DFT results

HfSiC2 [R3m] by PBEsol → volume 12.9 Å3/atom
AgFeAsCl [R3m] by PBEsol (remark: not the ground state) → density of states within about 0.2 eV of the Fermi energy 0.554 states/eV per atom, average electron speed at the Fermi level 2.036 10⁵ m/s, DOS spin polarization near EF -75.91 %, largest local magnetic moment (spin contribution) 1.241 μ_B
Ta3NbC4 [R-3m], -1.5% biaxial strain in the (0001) plane by LDA → unit-cell edge length a 3.082 Å, lattice constant c 31.05 Å, calculated density 13.34 g/cc, average nearest-neighbour interatomic distance 2.196 Å, distance from tantalum to the closest atom in its first coordination shell 2.190 Å, longest center-to-vertex distance in the Ta coordination polyhedron 2.201 Å
YTaO4 [P21], +2% biaxial strain in the (001) plane by revPBE → me* 1.30 m_0